DFT results

With r2SCAN+U, we obtain for beta-Ni₂P₂O₇ a calculated bandgap of 4.05 eV.